First-principles data

According to HSE, SnPtCa (space group P4/nmm) has a volume of 25 Å³/atom.
At the r²SCAN level, SnCa₆S₈ (space group Fm3̄m) shows a volume of 24 Å³/atom.
At the r²SCAN level, Ga2At3 (space group I41/amd) (+1.5% biaxial strain in the (110) plane, other dimensions held) shows an energy relative to the unstrained cell of 2.068 meV/atom and a mean in-plane stress, positive in tension of 0.553 GPa.
According to PET-OMat-S (machine-learned potential), TaGe2 (space group I4/mmm) (remark: without LO-TO splitting) has a highest zone-center phonon of 207 cm-1.
According to r²SCAN, AlGaInN₃ (space group P3m1) has a density of 5.659 g/cm³, a mean distance to the nearest neighbour of 1.948 Å, a lattice constant a of 3.259 Å, a lattice constant c of 8.089 Å and a mean distance from the N site to its 4 nearest neighbours of 2.008 Å.
At the GGA-PBEsol level, CsRbGeBr2Cl2 (space group I4mm) shows a formation energy of -1.5 eV/atom.
According to PET-OMAD-S+D3(BJ) (machine-learned potential), LiNaCsAs (space group R3m) (remark: without LO-TO splitting) has a highest zone-center phonon of 337 cm-1.
According to HSE12s, Mg2Zn2S3Se (space group P3m1) (+1% uniaxial strain along [11-20]) has a calculated band gap of 3.0 eV.
At the r²SCAN level, Mo₅Nb (space group Cmmm) (on the lattice of VMo5) shows an electron-phonon coupling constant λ of 0.306 and an electrons' mean free path at 300 K of 16.51 nm.
At the BEEF-vdW level, Na3AuO (space group Pm-3m) (+3% biaxial strain in the (001) plane) shows a volume of 21 Å³/atom.
According to r2SCAN+rVV10, paramontroseite VO2 (space group Pnma) (+1.2% biaxial strain in the (010) plane) has a density of states within about 0.4 eV of the Fermi level of 0.404 states/eV per atom, a spin polarisation near the Fermi level of 99.92 %, a largest spin moment on one atom of 0.916 μB, an energy relative to the unstrained cell of 1.697 meV/atom and a mean in-plane stress, positive in tension of 2.059 GPa.
According to AM05, ordered Mg₀.₄Cd₀.₆S (space group R3m) (-0.75% biaxial strain in the (0001) plane) has a volume of 24 Å³/atom.